formula; symmetry; system; method; V/N [Å³/atom]
K2AuInI6; P4/mmm; -; SevenNet-0 (machine-learned potential); 42
S2SeZn3; P3m1; pressurized to 6 GPa; DFT-PBEsol; 19